Calculated properties

compound & space group & case & method & remark & maximum zone-center phonon frequency (no LO-TO splitting) [cm⁻¹] \\
\hline
trigonal Hf2 S1 Se5 Sn1 & P3m1 & +2.4% [11$\bar{2}$0] uniaxial strain, lateral dimensions fixed & r2SCAN+D3(BJ) & without LO-TO splitting & 293 \\
Pd4CuGaAs & P4/mmm & - & DFT-HSE06 & without LO-TO splitting & 223 \\
monoclinic sodium lithium gold fluoride (NaLiAu$_{2}$F$_{8}$) & C2/m & (001) in-plane biaxial strain of +2.4% & DFT-PBEsol & without LO-TO splitting & 591 \\
trigonal intermetallic MgNi$_{3}$Ag$_{2}$ & P$\bar{3}$m1 & - & DFT-PBEsol & without LO-TO splitting & 296 \\